[r2SCAN-D4//ωB97X-D3(BJ)] gas-phase dissociative electron attachment e⁻ + RuCpEt(CO) → RuCp(CO)⁻ + C2H5 (remark: not checked against measurements): thermodynamic threshold energy at 0 K = 1.52 eV
[B2GP-PLYP-D3(BJ)//ωB97X-D3(BJ)] dissociative electron attachment to gas-phase SnOF yielding O⁻ and SnF (remark: not checked against measurements): thermodynamic threshold energy at 0 K = 1.98 eV
[B2GP-PLYP-D3(BJ)//ωB97X-D3(BJ)] dissociative ionization of gaseous InF2Cl into InF2 + Cl⁺ + 2 e⁻ by electron impact (remark: not checked against measurements): thermodynamic threshold energy at 0 K = 16.42 eV
[ωB97M-V//ωB97X-D3(BJ)] gas-phase dissociative ionization e⁻ + Co(MeCp)(CO)2 → Co(MeCp)(CO)⁺ + CO + 2 e⁻ (remark: not checked against measurements; the double hybrid and the other functionals disagree; a ground state's spin is unsure): thermodynamic threshold energy at 0 K = 8.22 eV
[CCSD(T)//ωB97X-D3(BJ)] the gas-phase dissociative ionization e⁻ + ClCN → CCl + N⁺ + 2 e⁻, parent molecule: cyanogen chloride: thermodynamic threshold energy at 0 K = 22.28 eV
[r2SCAN-D4//ωB97X-D3(BJ)] the gas-phase dissociative electron attachment e⁻ + SiH2(NiPr2) → SiH2 + NiPr2⁻ (remark: not checked against measurements): thermodynamic threshold energy at 0 K = 2.37 eV
[CCSD(T)//ωB97X-D3(BJ)] gas-phase dissociative ionization e⁻ + BCl3(NCMe) → BCl2(NCMe) + Cl⁺ + 2 e⁻, NCMe: acetonitrile (remark: not checked against measurements): thermodynamic threshold energy at 0 K = 16.64 eV
[r2SCAN-D4//ωB97X-D3(BJ)] the gas-phase dissociative electron attachment e⁻ + SiMe2(NCO) → SiMe2 + NCO⁻ (remark: not checked against measurements): thermodynamic threshold energy at 0 K = 0.95 eV